r²SCAN + one-dimensional multiphonon theory with HSE06 coupling gives the Ge–vacancy complex (GeGa–VN) in GaN (spin magnetic moments of 0 and 1 μB in charge states +2 and +1, respectively, metastable in charge state +1) (remark: the pair isn't bound at some charges; from an extrapolated curve; such values missed their lab check badly, and real capture can be far faster) an electron capture cross-section σn at 300 K via direct multiphonon emission, defect charge q = +2 before capture of 1.8e-13 cm². r²SCAN + one-dimensional multiphonon theory with HSE06 coupling gives substitutional Re on the Ti site (ReTi) in rutile O2Ti [P42/mnm] (M_tot = 0 μ_B at q = +3, M_tot = 1 μ_B at q = +2) (remark: depends on the cell's size; from an extrapolated curve; other routes probably dominate; such values missed their lab check badly, and real capture can be far faster) an electron capture cross-section σn at 300 K via direct multiphonon emission, defect charge q = +3 before capture of 1.4e-15 cm². HISS + one-dimensional multiphonon theory with HSE06 coupling gives substitutional Mo on the Al site (MoAl) in α-Al2O3 (M_tot = 1 μ_B at q = +2, M_tot = 2 μ_B at q = +1) (remark: from an extrapolated curve; depends on where the coupling is taken; such values missed their lab check badly, and real capture can be far faster) a direct non-radiative multiphonon capture cross-section for holes at 300 K, defect initially in charge state +1 of 6e-22 cm². DD-r²SCAN + one-dimensional multiphonon theory with HSE06 coupling gives substitutional Cu on the La site (CuLa) in hexagonal La2O3 [P-3m1] (M_tot = 1 μ_B at q = -1, M_tot = 0 μ_B at q = -2) (remark: it has rearranged away from the named sites; one vibration describes it poorly; the host also self-traps holes; other routes probably dominate; depends on where the coupling is taken; such values missed their lab check badly, and real capture can be far faster) a direct non-radiative multiphonon capture cross-section for holes at 300 K, defect initially in charge state -2 of 3e-20 cm². HSE06 + one-dimensional multiphonon theory gives Zr on Si's site next to interstitial O in α-quartz SiO2 [P3221] (net spin 1 μB at charge -1 and 0 μB at charge -2, in a metastable form at charge -1) (remark: the repulsion is overstated; depends on where the coupling is taken; such values missed their lab check badly, and real capture can be far faster) an electron capture cross-section σn at 300 K via direct multiphonon emission, defect charge q = -1 before capture of 1.3e-22 cm², an electron capture cross-section σn at 150 K via direct multiphonon emission, defect charge q = -1 before capture of 1.1e-24 cm², an electron capture cross-section σn at 450 K via direct multiphonon emission, defect charge q = -1 before capture of 2.3e-21 cm², an electron capture coefficient Cn at 300 K by direct multiphonon capture, initial charge state -1 of 2.2e-15 cm³/s and an Ea of the electron capture cross section around 300 K, defect initially in charge state -1 of 0.18 eV. r²SCAN + one-dimensional multiphonon theory with HSE06 coupling predicts that substitutional Te on the O site (TeO) in OZn (M_tot = 1 μ_B at q = +1, M_tot = 0 μ_B at q = 0) (remark: other routes probably dominate; such values missed their lab check badly, and real capture can be far faster) has an electron capture cross-section σn at 300 K via direct multiphonon emission, defect charge q = +1 before capture of 3.7e-18 cm². HISS + one-dimensional multiphonon theory with HSE06 coupling predicts that Cl on As's site in zinc-blende GaAs [F-43m] (net spin 0 μB at charge +2 and 1 μB at charge +1) (remark: one charge is never the lowest (negative U); such values missed their lab check badly, and real capture can be far faster) has a direct non-radiative multiphonon capture cross-section for holes at 300 K, defect initially in charge state +1 of 2.6e-21 cm². DD-r²SCAN + one-dimensional multiphonon theory with HSE06 coupling predicts that Al on Ti's site in tetragonal SrTiO3 [I4/mcm] (net spin 2 μB at charge +1 and 1 μB at charge 0) (remark: one charge is never the lowest (negative U); the carrier changes its orbital on the way; depends on the cell's size; may include a distortion of the host itself; from an extrapolated curve; such values missed their lab check badly, and real capture can be far faster) has a direct non-radiative multiphonon capture cross-section for holes at 300 K, defect initially in charge state 0 of 4.3e-15 cm². r²SCAN + one-dimensional multiphonon theory with HSE06 coupling predicts that the As–As complex (AsSi–AsSi) in Si (M_tot = 0 μ_B at q = +2, M_tot = 1 μ_B at q = +1) (remark: the pair isn't bound at some charges; from an extrapolated curve; other routes probably dominate; such values missed their lab check badly, and real capture can be far faster) has a direct non-radiative multiphonon capture cross-section for holes at 300 K, defect initially in charge state +1 of 1.4e-22 cm². r²SCAN + one-dimensional multiphonon theory with HSE06 coupling gives the Mg–P complex (MgSi–PC) in 4H-CSi (on the quasi-cubic site of C and the quasi-cubic site of Si, net spin 1 μB at charge 0 and 0 μB at charge -1) (remark: from an extrapolated curve; such values missed their lab check badly, and real capture can be far faster) a direct non-radiative multiphonon capture cross-section for holes at 300 K, defect initially in charge state -1 of 1.9e-14 cm². HSE06 + one-dimensional multiphonon theory gives substitutional Cd on the Zr site (CdZr) in monoclinic O2Zr (M_tot = 2 μ_B at q = +2, M_tot = 1 μ_B at q = +1) (remark: the same atoms are lower as another defect; the carrier changes its orbital on the way; the host also self-traps holes; from an extrapolated curve; such values missed their lab check badly, and real capture can be far faster) a direct non-radiative multiphonon capture cross-section for holes at 300 K, defect initially in charge state +1 of 3.4e-19 cm², a direct non-radiative multiphonon capture cross-section for holes at 150 K, defect initially in charge state +1 of 7.1e-21 cm², a direct non-radiative multiphonon capture cross-section for holes at 450 K, defect initially in charge state +1 of 2.2e-18 cm², a hole trapping coefficient at 300 K via direct multiphonon emission, trap charge state +1 prior to capture of 2.2e-12 cm³/s and an activation energy of the hole capture cross section near 300 K for charge state +1 of 0.13 eV. HSE06 + one-dimensional multiphonon theory gives the Li–F complex (Li_Zn–F_i) in monoclinic GaInO4Zn [P2/m] (ordered cations, spin moment of 4 μB in the +2 charge state and 3 μB in the +1 charge state) (remark: the same atoms are lower as another defect; the carrier changes its orbital on the way; such values missed their lab check badly, and real capture can be far faster) a direct non-radiative multiphonon capture cross-section for holes at 300 K, defect initially in charge state +1 of 4.4e-21 cm², a direct non-radiative multiphonon capture cross-section for holes at 150 K, defect initially in charge state +1 of 2.4e-24 cm², a direct non-radiative multiphonon capture cross-section for holes at 450 K, defect initially in charge state +1 of 1.1e-19 cm², a hole trapping coefficient at 300 K via direct multiphonon emission, trap charge state +1 prior to capture of 3.6e-14 cm³/s and an activation energy of the hole capture cross section near 300 K for charge state +1 of 0.23 eV. r²SCAN + one-dimensional multiphonon theory with HSE06 coupling gives the C–H complex (C_O–H_i) in monoclinic Ga2O3 (3-coordinate O site, mean O–Ga bond length 1.91 Å, spin-only moments 1 μB (charge +2) and 0 μB (charge +1), charge +1 in a higher-lying local minimum) (remark: it has rearranged away from the named sites; one charge is never the lowest (negative U); the host also self-traps holes; the repulsion is overstated; depends on where the coupling is taken; such values missed their lab check badly, and real capture can be far faster) a direct non-radiative multiphonon capture cross-section for holes at 300 K, defect initially in charge state +1 of 1.7e-18 cm². r²SCAN + one-dimensional multiphonon theory with HSE06 coupling gives substitutional Al on the Ge site (AlGe) in α-quartz GeO2 (spin magnetic moments of 2 and 1 μB in charge states +1 and 0, respectively, metastable in charge state +1) (remark: one charge would lose its carrier to a band; from an extrapolated curve; such values missed their lab check badly, and real capture can be far faster) a direct non-radiative multiphonon capture cross-section for holes at 300 K, defect initially in charge state 0 of 1.1e-17 cm². HISS + one-dimensional multiphonon theory with HSE06 coupling predicts that an interstitial H atom (H_i) in bromellite (BeO) (M_tot = 1 μ_B at q = 0, M_tot = 0 μ_B at q = -1) (remark: one charge is never the lowest (negative U); such values missed their lab check badly, and real capture can be far faster) has an electron capture cross-section σn at 300 K via direct multiphonon emission, defect charge q = 0 before capture of 1.7e-19 cm². DD-r²SCAN + one-dimensional multiphonon theory with HSE06 coupling gives substitutional N on the O site (NO) in ordered Hf0.5Zr0.5O2 [Pc] (O site, CN = 2 Hf + 1 Zr, ⟨d⟩ = 2.11 Å, M = 1 μB (q = +2) and 0 μB (q = +1), metastable geometry for q = +1) (remark: the host also self-traps holes; such values missed their lab check badly, and real capture can be far faster) a direct non-radiative multiphonon capture cross-section for holes at 300 K, defect initially in charge state +1 of 1.6e-20 cm². DD-r²SCAN + one-dimensional multiphonon theory with HSE06 coupling predicts that the Ga–vacancy complex (GaIn–VIn) in bixbyite In2O3 (6-fold O-coordinated In site (mean distance 2.19 Å) and 6-fold O-coordinated In site (mean distance 2.19 Å), total magnetic moment 1 μB for q = -2 and 0 μB for q = -3, metastable configuration for q = -3) (remark: one charge is never the lowest (negative U); such values missed their lab check badly, and real capture can be far faster) has an electron capture cross-section σn at 300 K via direct multiphonon emission, defect charge q = -2 before capture of 1.3e-17 cm². HISS + one-dimensional multiphonon theory with HSE06 coupling predicts that the W–H complex (W_Hf–H_i) in m-HfO2 (spin magnetic moments of 1 and 2 μB in charge states +2 and +1, respectively, metastable in charge state +1) (remark: the pair isn't bound at some charges; other routes probably dominate; such values missed their lab check badly, and real capture can be far faster) has an electron capture cross-section σn at 300 K via direct multiphonon emission, defect charge q = +2 before capture of 2.7e-20 cm². HSE06 + one-dimensional multiphonon theory predicts that the Ga vacancy (VGa) in GaSb (M_tot = 1 μ_B at q = -2, M_tot = 0 μ_B at q = -3) (remark: from an extrapolated curve; other routes probably dominate; such values missed their lab check badly, and real capture can be far faster) has a direct non-radiative multiphonon capture cross-section for holes at 300 K, defect initially in charge state -3 of 6.5e-22 cm², a direct non-radiative multiphonon capture cross-section for holes at 450 K, defect initially in charge state -3 of 7.4e-20 cm², a hole trapping coefficient at 300 K via direct multiphonon emission, trap charge state -3 prior to capture of 1.1e-14 cm³/s and an activation energy of the hole capture cross section near 300 K for charge state -3 of 0.30 eV. DD-r²SCAN + one-dimensional multiphonon theory with HSE06 coupling predicts that a N interstitial (N_i) in AlN (M_tot = 1 μ_B at q = -2, M_tot = 0 μ_B at q = -3) (remark: one charge is never the lowest (negative U); such values missed their lab check badly, and real capture can be far faster) has an electron capture cross-section σn at 300 K via direct multiphonon emission, defect charge q = -2 before capture of 3.2e-20 cm². HISS + one-dimensional multiphonon theory with HSE06 coupling predicts that a P antisite on the In site (PIn) in InP (M_tot = 0 μ_B at q = +2, M_tot = 1 μ_B at q = +1) (remark: such values missed their lab check badly, and real capture can be far faster) has a direct non-radiative multiphonon capture cross-section for holes at 300 K, defect initially in charge state +1 of 5.6e-17 cm².